Relaxed structures from a DFT study of randomly placed Hf atoms on Al sites in Al (Fm-3m); 12.0 per 100 lattice sites

They can include metastable forms, forms that only their symmetry keeps from distorting, and reference structures, such as a clean host or a free molecule. Many lattices were held, and may come from another functional. Learned potentials proposed many of the starting structures, and made any amorphous part.

A periodic cell (183 Al and 25 Hf atoms), relaxed in PBEsol with the lattice free:
208
Lattice="4.1087 -10.0944 10.1717 4.069 -8.106 -12.2209 14.3136 6.0639 0.0343" pbc="T T T"
Al 4.069 -8.095 -12.149
Hf 8.154 -6.157 -10.303
Al 6.141 -8.237 -10.249
Al 12.332 -6.169 -10.171
Al 10.22 -4.16 -10.213
Al 18.371 -4.14 -10.202
Al 14.321 -3.996 -10.096
Al 16.359 -2.05 -10.069
Hf 6.096 -10.334 -8.271
Al 4.069 -8.194 -8.187
Al 8.149 -8.197 -8.226
Al 6.144 -6.192 -8.159
Al 10.202 -6.158 -8.218
Al 10.24 -10.155 -8.134
Al 12.267 -8.152 -8.113
Al 14.284 -6.105 -8.1
Al 18.291 -6.149 -8.148
Al 8.232 -4.087 -8.139
Hf 12.258 -4.109 -8.135
Al 16.305 -4.07 -8.079
Al 14.224 -2.004 -8.107
Al 16.287 -0.1 -8.104
Al 8.184 -10.196 -6.167
Hf 6.098 -8.243 -6.2
Al 10.194 -8.157 -6.152
Al 8.205 -6.153 -6.16
Al 4.06 -6.136 -6.159
Al 6.193 -4.036 -6.18
Hf 6.127 -12.323 -6.056
Al 10.217 -12.116 -6.094
Al 14.275 -8.088 -6.063
Al 18.264 -8.114 -6.084
Al 12.218 -6.143 -6.106
Al 16.272 -6.07 -6.084
Al 10.184 -4.159 -6.148
Al 18.391 -4.202 -6.063
Al 12.22 -2.082 -6.098
Al 16.356 -2.112 -6.074
Al 8.208 -2.009 -6.09
Al 14.263 -0.07 -6.063
Hf 16.317 1.948 -6.101
Al 12.245 -10.108 -6.043
Al 14.267 -4.085 -6.032
Hf 6.137 -6.122 -4.188
Al 10.214 -2.142 -4.16
Al 10.192 -14.156 -4.072
Al 10.206 -10.127 -4.067
Al 4.093 -8.191 -4.104
Al 8.156 -8.19 -4.132
Al 16.339 -8.086 -4.083
Al 10.193 -6.151 -4.111
Al 4.091 -4.091 -4.136
Al 8.177 -4.1 -4.13
Al 12.296 -4.105 -4.053
Al 6.13 -2.048 -4.103
Al 8.126 0.047 -4.069
Al 8.194 -12.142 -4.019
Al 12.236 -12.131 -4.005
Al 16.399 -12.026 -4.048
Al 6.153 -10.163 -3.998
Al 14.295 -10.098 -4.03
Al 18.419 -10.084 -3.978
Al 12.258 -8.12 -4.038
Al 14.298 -6.076 -4.03
Al 18.412 -6.116 -3.996
Al 16.385 -4.096 -4.029
Al 14.365 -2.081 -4.018
Al 16.388 -0.072 -4.043
Al 12.392 -0.034 -4.025
Al 14.318 1.993 -4.019
Al 20.491 -8.08 -3.903
Hf 10.293 -0.085 -2.182
Al 8.146 -6.18 -2.061
Hf 6.137 -4.084 -2.055
Hf 10.211 -4.085 -2.053
Al 2.017 -4.016 -2.111
Al 4.047 -2.023 -2.12
Al 12.234 2.092 -2.084
Al 14.258 4.161 -2.099
Al 10.167 -16.19 -2.037
Al 8.216 -14.158 -1.951
Hf 16.506 -14.158 -2.027
Al 12.204 -14.112 -1.998
Al 10.212 -12.163 -1.974
Al 14.245 -12.164 -2.047
Al 12.235 -10.131 -2.003
Al 16.276 -10.055 -2.045
Al 6.069 -8.109 -1.988
Al 10.297 -8.098 -2.042
Al 14.255 -8.075 -2.031
Al 18.387 -8.115 -1.965
Hf 16.369 -6.156 -2.005
Al 4.101 -6.118 -2.044
Al 12.259 -6.098 -2.005
Al 14.388 -4.057 -1.993
Al 18.382 -4.057 -1.975
Al 12.357 -2.069 -2.033
Hf 8.146 -2 -2.034
Al 16.429 -2.018 -2.034
Al 6.092 -0.015 -1.996
Al 14.359 0 -1.989
Al 6.168 -12.117 -1.928
Al 18.393 -12.04 -1.929
Hf 8.243 -10.069 -1.941
Hf 20.438 -10.085 -1.892
Al 4.069 -4 -0.087
Al 2.005 -1.997 -0.137
Al 14.329 -2.031 -0.053
Al 4.07 -0.077 -0.056
Al 10.281 1.963 -0.07
Al 14.269 2.046 -0.089
Hf 16.197 -12.05 -0.016
Al 6.142 -10.076 0.033
Al 14.233 -10.03 0.022
Al 12.282 -8.066 0.016
Al 6.121 -6.079 0.025
Al 10.217 -6.069 0.027
Al 14.305 -6.065 0.012
Al 12.29 -4.106 0.005
Al 16.374 -4.088 -0.008
Al 8.193 -4.037 0.042
Al 6.096 -2.028 0.001
Al 8.21 -0.002 0.008
Al 12.317 0.026 -0.034
Al 16.381 -0.002 -0.037
Al 6.218 2.019 0.025
Al 8.167 -16.198 0.055
Hf 10.217 -14.165 0.131
Al 8.204 -12.124 0.082
Al 12.289 -12.098 0.073
Al 10.288 -10.092 0.062
Al 18.339 -10.124 0.063
Hf 4.059 -8.113 0.128
Al 8.225 -8.058 0.057
Al 16.303 -8.104 0.08
Al 20.425 -8.07 0.13
Al 18.382 -6.112 0.062
Hf 10.333 -2.003 0.111
Hf 12.226 4.101 0.06
Al 2.05 -4.046 1.804
Al 14.299 0.024 1.944
Al 8.204 -10.075 2.049
Al 6.228 -8.056 2.013
Al 4.096 -5.957 1.966
Al 8.233 -6.037 2.045
Al 14.298 -4.047 1.999
Al 4.133 -2.116 2.012
Al 16.268 -2.011 1.981
Al 6.153 -0.043 2.006
Al 12.248 2.008 2.043
Al 8.158 -14.174 2.072
Al 6.134 -12.094 2.061
Al 10.236 -12.051 2.104
Al 14.296 -12.102 2.113
Al 16.294 -10.078 2.068
Al 12.307 -10.049 2.121
Al 10.296 -8.062 2.06
Al 18.345 -8.094 2.09
Al 14.317 -8.025 2.096
Al 12.262 -6.048 2.074
Al 16.333 -6.049 2.103
Al 18.402 -4.129 2.067
Al 6.19 -4.038 2.059
Al 10.262 -4.031 2.12
Al 8.188 -2.043 2.06
Al 12.314 -2.018 2.082
Al 10.249 -0.027 2.142
Al 4.09 -7.966 3.814
Al 16.351 0.129 3.912
Al 6.182 -10.03 4.041
Al 8.21 -8.03 4.026
Al 16.34 -3.924 3.971
Al 14.299 -1.914 3.977
Al 8.175 -12.138 4.093
Al 10.24 -10.082 4.087
Al 6.187 -6.025 4.068
Al 10.235 -6.029 4.117
Al 14.274 -5.971 4.098
Al 18.45 -6.02 4.118
Al 4.175 -4.103 4.08
Al 8.207 -4.013 4.135
Al 12.264 -3.96 4.121
Al 12.233 0.041 4.116
Hf 14.414 -10.034 4.206
Al 12.271 -8.053 4.184
Al 16.376 -7.971 4.154
Al 10.235 -2.001 4.163
Hf 14.436 -3.81 6.046
Hf 18.378 -3.776 5.991
Al 6.068 -12.065 6.05
Al 8.179 -10.161 6.079
Al 6.293 -8.018 6.078
Al 4.204 -6.145 6.105
Al 8.158 -5.977 6.138
Al 16.437 -5.926 6.053
Al 16.355 -1.734 6.066
Hf 10.085 -8.067 6.169
Al 14.307 -7.969 6.151
Hf 12.234 -5.94 6.21
Al 10.193 -3.973 6.193
Al 12.227 -1.977 6.15
Al 6.092 -10.028 8.073
Al 12.358 -8.071 8.126
Al 14.399 -5.894 8.1
Al 4.088 -8.071 8.219
Al 10.241 -6.033 8.229
Al 16.407 -3.934 8.167
Al 8.153 -8.015 8.262

A periodic cell (183 Al and 25 Hf atoms), relaxed in PBEsol with the lattice free:
208
Lattice="4.1016 -8.1966 -12.1117 -12.2493 4.1245 -8.0742 8.1113 12.2318 -4.0258" pbc="T T T"
Al -4.103 2.029 -22.186
Al -2.044 4.036 -22.184
Al -0.014 6.048 -22.167
Al -4.125 0.072 -20.181
Al -2.075 2.034 -20.159
Al -4.08 4.041 -20.183
Al -0.02 4.075 -20.156
Al -6.105 -1.942 -20.148
Al -2.029 6.08 -20.123
Al 1.949 6.127 -20.122
Al -0.052 8.129 -20.068
Hf 4.129 6.155 -18.256
Al 6.103 4.026 -18.2
Al -4.097 6.09 -18.155
Al -8.144 -2.049 -18.078
Al -4.1 -1.97 -18.104
Al -6.136 0.024 -18.123
Al -2.108 -0.003 -18.145
Al -4.13 2.047 -18.15
Hf -0.052 2.03 -18.116
Al 4.086 2.057 -18.146
Al -2.065 4.111 -18.144
Al 1.999 4.151 -18.098
Al -0.066 6.176 -18.076
Al -2.088 8.165 -18.097
Al 2.027 8.183 -18.128
Al 0.003 10.205 -18.109
Al -6.186 -4.09 -18.009
Al 0.048 -4.133 -16.18
Al -4.03 -4.003 -16.156
Al 2.02 -2.11 -16.159
Al -6.146 1.99 -16.157
Al -4.173 4.089 -16.174
Al 4.102 4.127 -16.192
Al 2.023 6.196 -16.161
Al -1.981 -2.092 -16.127
Al -6.1 -2.046 -16.091
Al 0.041 -0.117 -16.117
Al -8.121 -0.038 -16.103
Al -4.091 -0.004 -16.112
Al 4.038 -0.044 -16.065
Al -2.11 1.986 -16.091
Al 6.096 1.992 -16.149
Al 8.131 4.004 -16.144
Al 6.137 6.084 -16.137
Al -2.116 6.175 -16.074
Al -4.153 8.135 -16.117
Al 4.058 8.143 -16.146
Al -0.017 8.231 -16.117
Al -2.041 10.233 -16.106
Al 2.062 10.238 -16.128
Hf 2.054 2.075 -16.038
Hf -0.127 4.152 -16.002
Al -4.153 2.054 -14.158
Al 4.167 2.07 -14.164
Al 2.115 4.228 -14.17
Al 0.062 -6.224 -14.123
Al 2.082 -4.245 -14.112
Al -1.978 -4.125 -14.13
Hf 4.041 -2.182 -14.09
Al -4.062 -2.021 -14.11
Al -2.013 -0.073 -14.103
Al 2.04 -0.089 -14.116
Al 6.098 -0.076 -14.125
Al -10.082 0.013 -14.128
Al -6.106 0.035 -14.111
Al 8.165 1.931 -14.102
Al -8.136 2.042 -14.143
Al -0.102 1.965 -14.084
Hf 10.222 3.935 -14.118
Al 6.154 4.044 -14.147
Al -6.119 4.077 -14.11
Al -2.213 4.075 -14.102
Al 8.231 6.044 -14.076
Al -4.165 6.119 -14.108
Al 4.091 6.175 -14.106
Al -0.055 6.26 -14.097
Al 6.167 8.084 -14.129
Al -6.182 8.166 -14.136
Al -2.138 8.21 -14.139
Hf 2.015 8.243 -14.05
Al -4.125 10.199 -14.137
Al -0.019 10.267 -14.141
Al -2.063 12.235 -14.112
Hf 0.08 -2.221 -14.046
Hf 2.127 2.116 -12.259
Al -0.032 4.122 -12.289
Al -2.188 2.052 -12.185
Al -2.13 10.195 -12.151
Al 2.114 -6.187 -12.066
Al 0.094 -4.234 -12.068
Al -2.035 -2.099 -12.093
Al 6.113 -2.068 -12.126
Al -8.093 0.046 -12.058
Al -4.084 0.031 -12.126
Al 0.044 -0.033 -12.118
Al 4.049 -0.022 -12.145
Al 6.135 1.952 -12.141
Al -10.118 2.055 -12.122
Al -6.138 2.104 -12.074
Al 8.181 3.965 -12.097
Al -8.163 4.089 -12.134
Al -4.172 4.115 -12.061
Al 4.115 4.106 -12.09
Hf 6.144 6.019 -12.087
Al 10.197 6.041 -12.082
Al -6.2 6.122 -12.077
Al 1.985 6.149 -12.114
Al -2.182 6.171 -12.123
Al 4.1 8.125 -12.11
Al -4.193 8.158 -12.12
Al -0.135 8.234 -12.132
Hf 8.187 8.191 -12.063
Al -6.186 10.154 -12.103
Al 1.997 10.32 -12.134
Al -4.125 12.206 -12.094
Al -0.073 12.297 -12.132
Al -2.132 14.24 -12.103
Al 4.109 -4.142 -12.027
Al 2.085 -2.106 -12.027
Al 6.115 -0.038 -10.175
Hf -0.118 2.114 -10.209
Hf -0.093 6.094 -10.183
Hf 1.961 8.293 -10.188
Al -3.993 -2.075 -10.087
Al 0.065 -2.059 -10.139
Al 4.087 -2.093 -10.068
Al -2.047 -0.026 -10.123
Al -6.137 0.092 -10.084
Al 2.036 0.065 -10.133
Al 4.104 2.008 -10.14
Al -8.207 2.107 -10.059
Al 6.131 3.99 -10.08
Al -10.204 4.099 -10.123
Al -2.127 4.146 -10.099
Al 2.029 4.071 -10.128
Al 8.199 6.038 -10.077
Al -8.222 6.14 -10.057
Al -4.186 6.18 -10.062
Al 4.039 6.158 -10.099
Al -6.192 8.185 -10.078
Al -2.143 8.187 -10.113
Al 6.088 8.158 -10.103
Al -4.131 10.196 -10.095
Al 4.067 10.182 -10.127
Al -0.1 10.28 -10.132
Al -2.108 12.255 -10.113
Al 1.93 12.295 -10.108
Al 2.137 -4.111 -10.034
Hf -4.067 2.064 -10.045
Al -6.207 4.117 -10.018
Al -0.116 14.297 -10.016
Al -0.075 8.205 -8.16
Al -2.006 -2.006 -8.084
Al 2.082 -2.005 -8.08
Al -4.085 -0.019 -8.099
Hf 4.151 -0.046 -8.114
Al -0.022 0.051 -8.131
Al 2.059 2.024 -8.143
Al 6.098 2.02 -8.094
Al -6.209 2.133 -8.079
Al -2.015 2.092 -8.066
Hf -12.126 4.146 -8.064
Al -4.109 4.138 -8.097
Al 4.034 4.103 -8.133
Al 6.109 6.064 -8.123
Al -2.093 6.156 -8.104
Al 1.979 6.199 -8.132
Hf 8.203 8.139 -8.133
Al -4.157 8.196 -8.079
Al 3.971 8.18 -8.063
Al -2.097 10.248 -8.116
Al 1.953 10.224 -8.059
Hf 6.077 10.239 -8.092
Al 4.004 12.217 -8.09
Al -0.061 12.261 -8.094
Hf 0.026 4.126 -8.005
Al -6.202 6.165 -8.033
Hf -8.34 4.148 -7.942
Al 0.071 -1.966 -6.083
Al -2.022 0.028 -6.114
Al 2.068 -0.007 -6.126
Hf -4.109 2.038 -6.126
Al 0.011 2.049 -6.08
Al 4.097 2.022 -6.099
Al -6.126 4.115 -6.081
Al 2.088 4.092 -6.052
Al 3.977 6.113 -6.076
Al -4.114 6.154 -6.099
Hf -2.035 8.193 -6.078
Al -2.058 4.086 -6.049
Al -0.006 6.165 -6.029
Hf 6.025 8.07 -6.019
Al 1.963 8.183 -6.006
Al 4.041 10.211 -6.03
Al 8.129 10.164 -6.048
Al 6.153 12.256 -6.043
Al 0.021 -0.008 -4.072
Hf 2.042 1.985 -4.083
Al -6.069 2.07 -4.069
Al 0.001 4.048 -4.083
Al -2.042 2.005 -4.049
Al 4.035 4.063 -4.039
Al 2 6.146 -4.004
Al 4.035 8.126 -3.968
Al 6.137 10.152 -4.039
Al 0.039 2.034 -2.025
Al 2.047 4.069 -2.04

A periodic cell (183 Al and 25 Hf atoms), relaxed in PBEsol with the lattice free:
208
Lattice="0.0238 8.1617 12.1069 -0.007 -12.2484 8.0751 16.3207 0.0213 0.0178" pbc="T T T"
Al 8.104 0 0.019
Al 0.04 -0.042 0.078
Al 4.04 -2.089 2.028
Hf 8.12 -2.06 2.031
Al 0.043 -2.023 1.998
Hf 12.145 -1.79 2.028
Al 2.05 -0.065 2.04
Al 6.05 -0.083 2.007
Al 10.059 0.113 2.025
Al 14.356 0.034 2.051
Hf -0.002 -4.125 3.865
Al 4.092 -4.099 4.037
Al 12.23 -4.009 4.032
Al 2.053 -2.088 4.049
Al 6.079 -2.049 4.038
Al 14.313 -1.981 4.018
Al 4.078 -0.069 4.037
Al 8.084 0.036 4.021
Al 6.119 2.04 4.035
Al 10.154 2.079 3.993
Al 14.317 2.077 4.036
Al 8.115 -4.125 4.062
Al 10.169 -1.99 4.065
Al 0.033 -0.017 4.058
Al 2.085 1.934 4.062
Al 12.224 0.074 4.174
Al 8.148 -6.166 6.024
Al 4.145 -6.067 6.045
Al 2.073 -4.122 6.028
Al 6.097 -4.056 6.028
Al 10.276 -4.075 6.003
Al 14.218 -4.064 6.02
Al 12.258 -2.064 6.031
Al 8.142 -1.948 6.01
Al 10.085 0.085 6.006
Al 4.148 1.982 6.034
Al 8.169 2.105 6.04
Al 16.283 2.098 5.993
Al 12.206 2.15 5.986
Al 6.241 -8.164 6.085
Al 10.191 -8.16 6.078
Al 2.044 -8.064 6.07
Al 14.277 -8.143 6.146
Al 12.225 -6.12 6.074
Hf 16.255 -6.035 6.086
Hf 0.016 -2.13 6.116
Al 4.078 -2.066 6.062
Al 2.041 -0.061 6.067
Al 6.106 -0.001 6.056
Al 14.377 0.02 6.062
Al 14.229 4.104 6.081
Hf 8.224 -3.996 7.909
Hf 12.19 0.093 7.892
Hf 4.185 4.153 7.877
Al 4.088 -8.128 8.003
Al 10.188 -6.124 7.99
Al 6.139 -2.045 8.032
Al 10.234 -1.993 8.01
Al 4.039 -0.033 8.024
Al 8.143 0.052 8.048
Hf 2.032 2.126 7.969
Al 6.171 2.098 8.04
Al 10.168 2.085 8.03
Al 2.057 -10.269 8.107
Al 6.093 -10.246 8.11
Al 10.158 -10.183 8.107
Al 8.158 -8.175 8.092
Al 12.216 -8.183 8.092
Al 2.047 -6.086 8.103
Al 6.177 -6.079 8.073
Al 4.073 -4.113 8.05
Al 12.276 -4.111 8.106
Al 2.053 -2.103 8.098
Al 14.209 -2.031 8.067
Al 0.048 0.013 8.072
Al 14.309 2.041 8.068
Al 8.221 4.123 8.067
Al 12.242 4.052 8.084
Al 16.237 4.092 8.09
Al 14.333 -10.174 8.159
Hf 0.079 -8.161 8.157
Al 14.323 -6.115 8.21
Al 16.295 -4.088 8.215
Hf 4.149 -2.067 10.043
Al 8.236 -1.988 10.025
Al 12.229 -1.917 10.022
Al 2.069 0.016 10.04
Al 6.135 0.057 10.008
Al 10.218 0.059 10.026
Al 4.115 2.106 10.022
Al 8.178 2.097 10.048
Al 2.111 4.117 10.041
Al 6.139 4.098 10.049
Al 4.103 -10.313 10.121
Al 12.243 -10.305 10.112
Al 0.088 -10.195 10.131
Al 8.107 -10.147 10.103
Al 10.226 -8.227 10.066
Al 14.265 -8.166 10.134
Hf 5.974 -8.133 10.121
Hf 12.14 -6.188 10.078
Hf 8.281 -6.084 10.076
Al 1.995 -4.059 10.136
Al 14.23 -4.11 10.129
Al 6.243 -4.025 10.053
Al 10.224 -3.996 10.068
Al 16.255 -1.991 10.088
Al 14.256 0.044 10.074
Al 12.22 2.036 10.066
Al 10.212 4.105 10.063
Al 14.219 4.071 10.127
Al 12.235 6.046 10.146
Al 16.261 6.002 10.135
Al 4.109 6.081 10.051
Al 8.188 6.13 10.055
Al 0.08 -6.134 10.212
Al 4.054 -5.951 10.168
Hf 16.331 2.12 10.218
Hf 2.235 -8.143 10.254
Al 12.179 -4.062 12.032
Al 2.111 -2.065 12.022
Al 4.129 -0.008 12.038
Al 10.222 2.058 12.036
Al 12.214 -8.177 12.1
Al 8.213 -8.133 12.092
Al 16.287 -8.094 12.129
Al 14.185 -6.13 12.144
Al 6.24 -6.034 12.108
Al 4.154 -4.004 12.139
Al 8.253 -4.018 12.114
Al 6.204 -2.009 12.09
Hf 14.19 -2.042 12.112
Hf 10.237 -1.918 12.13
Al 0.017 -0.104 12.125
Al 8.166 0.048 12.071
Al 12.261 0.068 12.105
Al 2.121 1.949 12.147
Al 6.104 2.018 12.085
Al 14.244 2.078 12.134
Al 4.072 4.013 12.139
Al 8.163 4.064 12.077
Al 12.227 4.131 12.139
Al 2.048 6.039 12.113
Al 6.092 6.065 12.084
Al 10.162 6.13 12.085
Al 4.045 8.082 12.108
Al 10.23 -6.096 12.18
Al 16.225 -4.037 12.168
Al 14.283 6.144 12.167
Al 4.131 -8.034 12.331
Al 16.329 4.098 12.278
Hf 2.005 -5.912 12.393
Al 1.93 -8.166 14.05
Al 6.283 -8.085 14.085
Al 10.223 -8.116 14.143
Al 8.24 -6.069 14.146
Al 4.256 -5.904 14.119
Al 6.239 -4.011 14.132
Al 14.247 -0.052 14.12
Al 6.187 -0.031 14.118
Al 0.082 1.848 14.12
Al 8.16 1.996 14.086
Al 12.228 2.025 14.087
Al 2.139 4.039 14.117
Al 6.095 4.012 14.116
Hf 10.209 3.999 14.137
Al 14.162 4.19 14.131
Al 12.238 -6.096 14.202
Al 16.153 -6.096 14.181
Al 14.172 -4.083 14.159
Al 10.267 -4.039 14.182
Al 2.077 -3.779 14.214
Al 4.265 -2.054 14.186
Al 12.244 -2.087 14.226
Al 16.193 -2.054 14.194
Al 8.255 -2.027 14.187
Hf 2.117 -0.257 14.168
Al 10.25 -0.014 14.191
Al 4.088 1.936 14.157
Al 2.02 -6.109 15.912
Al 6.191 -6.069 16.134
Al 16.214 -4.084 16.145
Al 8.231 -0.045 16.139
Al 2.084 1.968 16.125
Al 6.175 2.034 16.095
Al 10.24 1.998 16.148
Hf 14.221 1.987 16.087
Al 14.249 -6.15 16.222
Al 10.217 -6.075 16.162
Al 4.137 -4.071 16.246
Al 8.202 -4.064 16.151
Al 6.22 -2.052 16.217
Al 10.256 -2.061 16.236
Al 12.206 -0.004 16.164
Al 16.298 -0.049 16.174
Al 2.089 -2.048 16.347
Al 14.276 -2.023 16.282
Hf 4.208 -0.045 16.265
Hf 12.301 -4.104 16.365
Hf 1.936 -4.262 18.114
Al 6.152 -4.097 18.199
Al 10.135 -4.089 18.205
Al 0.052 -2.056 18.241
Al 8.204 -2.05 18.216
Al 14.407 -4.099 18.288
Al 4.087 -2.128 18.259
Al 12.263 -1.949 18.258
Al 12.225 -4.039 20.072
